Simulation summary

| Crystal | Space group | System | Theory | Remark | Result |
|---|---|---|---|---|---|
| amorphous 1:2:1 indium-gallium-zinc oxide | - | O atom (bonded to 1 In and 2 Ga; 3.28 Å from the defect) at interstitial H (charge +1; as a hydroxyl; nearest metals Ga at 2.4 Å, Ga at 2.4 Å, Zn at 2.4 Å, Ga at 2.7 Å and Zn at 2.9 Å) | LAK on r²SCAN geometries | such values missed their lab check; a learned potential made the glass | quadrupole coupling C_Q of ¹⁷O 5.17 MHz |
| amorphous InGaZnO<sub>4</sub> | - | O atom (bonded to 2 In, 1 Ga and 1 Zn at 1.97 to 2.54 Å), defect-free, quenched sample 5 | LAK on r²SCAN geometries | such values missed their lab check; a learned potential made the glass | quadrupole coupling C_Q of ¹⁷O 1.58 MHz |
| elementary step BCl<sub>2</sub>* + * → BCl* + Cl* on Rh(111) | - | - | RPBE//rev-vdW-DF2 | - | activation barrier from the adsorbed reactant 0.13 eV |
| α-quartz SiO2(0001) with 9.7 geminal silanols per nm² | - | etch step (*O)2SiF2 + CF2(g) → (*O)SiF2-CF2-*O (CF2 inserting into the Si-O back bond), 1.44 nm² cell | r²SCAN+rVV10 | - | change in the cell's outward dipole (with the products adsorbed, from the surface before the step) 0.07 e Å |
| H-covered Si(111) with one adatom bound to each topmost Si | - | etch step (*Si)SiHF2 + HCl(g) → *SiH + SiHClF2(g) (HCl breaking the last Si-Si back bond), 1.15 nm² cell | r²SCAN+rVV10 | its k-points omit Γ, so the gap may be too wide | lowest unoccupied level of the slab (after the step, with any gaseous product gone, relative to vacuum) -3.62 eV |
| Mo(110), with half a layer of O in threefold hollows (2×1) | - | F atom (bonded to Mo, and to 2 Mo of the surface; one of 2 alike) of intact adsorbed MoF6, coverage 0.89 per nm² | RPBE ΔSCF on r²SCAN+rVV10 geometries | not checked against measurements; partly dissociated, with a bond stretched by over 18%; at best metastable, as a reacted form is lower; a bond of the surface opens | core-level F 1s binding-energy shift (relative to F bonded to Mo in gaseous MoF6, after adding the adsorbate-free surface's work function) -3.40 eV |
| otherwise clean AlAs(110) surface | - | reaction C2H5* → H* + C2H4(g) (β-hydride elimination; the group's β H atom goes to a surface As atom that is bonded to its site) at two bonded surface atoms (Al-C2H5 and bare As), 1.36 nm² cell | r²SCAN+rVV10 | not checked against measurements | activation barrier 1.35 eV; reverse barrier (from the adsorbed products) 0.41 eV; overall barrier (largest rise from any state to a later one, desorption included) 1.78 eV |
| ligand substitution in aqueous medium ([Zr(OH)<sub>4</sub>(H<sub>2</sub>O)<sub>2</sub>] + C<sub>2</sub>H<sub>5</sub>NO<sub>2</sub> ⇄ [Zr(C<sub>2</sub>H<sub>4</sub>NO<sub>2</sub>)(OH)<sub>3</sub>(H<sub>2</sub>O)] + 2 H<sub>2</sub>O) | - | ligand, in any protonation state: acetohydroxamate | PBE0-D3(BJ)/SMD//B3LYP-D4 with no outer waters | not checked against measurements, and ωB97M-V/SMD's mean absolute error on binding constants is 8.1 log units | log10 of the equilibrium constant at 25 °C 10.0 |
| free-standing (001) slab of monoclinic (P21/c) HfO<sub>2</sub> with 4 cation layers | - | with 2 H2O taken up on each face per 26 Å² cell | one-shot HSE06 on r²SCAN+rVV10 orbitals and geometries | the same calculation in r2SCAN+rVV10 missed its lab check | surface energy (mean of both faces, relative to the crystal and free H2O at 0 K) 0.04 J/m²; energy change from the bare film (per H2O taken up, negative if favorable) -1.278 eV |
| bare Ru(0001) slab | - | reaction HfCpCl3 → C5H4Cl3Hf* + H* (by C-H scission; HfCpCl3 = trichloro(cyclopentadienyl)hafnium) at a full inhibitor layer of bis(dimethylamino)dimethylsilane (bound by SiMe2(NMe2)2 → SiC6H17N2* + ½ H2; 1.9 per nm²), 1.57 nm² cell, gas at 10 Pa | transition-state theory on optB88-vdW//r²SCAN+rVV10 | not checked against measurements; assumes that the H is carried off; the inhibitors move aside, over an unknown barrier; with estimated vibrations | log10 of the net rate per site in s⁻¹, ignoring competing reactions (150 °C) -10.5; log10 of the net rate per site in s⁻¹, ignoring competing reactions (250 °C) -8.9; log10 of the net rate per site in s⁻¹, ignoring competing reactions (350 °C) -7.7 |
| H<sub>3</sub>O⁺-assisted hydrolysis of GeH<sub>2</sub>(SiH<sub>3</sub>)–OH (a cluster mimicking SiGe) at the Ge–O bond in water | - | 3 further explicit waters, etchant at 1 mol/L, associative path | DLPNO-CCSD(T)/CBS//B3LYP-D4 plus ωB97M-V/SMD solvation | this method missed its lab check; no saddle was found, so a constrained structure stands in for it | Gibbs energy of the second transition state relative to the separated reactants (Ge-O breaks, 25 °C) 31.4 kJ/mol |
| electron-attachment-induced fragmentation of gaseous Zn(SH) into SH⁻ and a neutral zinc atom | - | - | CCSD(T)//ωB97X-D3(BJ) | not checked against measurements | thermochemical threshold energy at 0 K -1.04 eV |
| SiCl<sub>4</sub> on β-Si<sub>3</sub>N<sub>4</sub>(10-10) with surface coverages of 4.5 NH<sub>2</sub>/nm² and 4.5 NH/nm² | - | coverage 0.76 per nm², intact | RPBE-D3//r²SCAN+rVV10 | not checked against measurements | adsorption energy (negative if bound) -0.67 eV |
| rutile GeO2 | P42/mnm | Br on O's site | r²SCAN with HSE06 band edges + a hydrogenic model with r²SCAN's band mass | the host's gap may be too narrow; this method missed its lab check | transition level above valence band (+1/0) 3.73 eV; transition level below conduction band (+1/0) 0.02 eV |
| 4H-silicon carbide | - | Ba at the Si position (Ba<sub>Si</sub>), 4H polytype, quasi-cubic (k) Si site, charge -2, no free-carrier scattering, 1e20 defects/cm³, averaged over directions | r²SCAN + T-matrix and Boltzmann transport | this method missed its lab check on dopants that give free carriers; the defect's scattering is probably a little low | lattice thermal conductivity at 200 K 173 W/(m K); lattice thermal conductivity at 400 K 101 W/(m K); lattice thermal conductivity at 600 K 76.0 W/(m K) |
| short-circuited Pt/o-Hf<sub>0.5</sub>Zr<sub>0.5</sub>O<sub>2</sub>/Pt heterostructure (polar Pca2_1 phase, all layers (111)-oriented) | - | 6 cation planes thick, ordered alloy, fcc Pt strained to fit the film, abrupt single-domain model, polarization counted from cubic fluorite, polarized from bottom to top, with one O vacancy just above cation plane 1 from the bottom (by its place in the cubic fluorite), on a site that is fourfold in the bulk, one per 45 Å², neutral cell | r²SCAN+rVV10 | not checked against measurements; an electrode reconstructed | distance from the emptied site to the nearest Zr (after relaxation) 2.22 Å; distance from the emptied site to the nearest O (after relaxation) 1.97 Å; distance from the emptied site to the nearest Hf (after relaxation) 2.39 Å |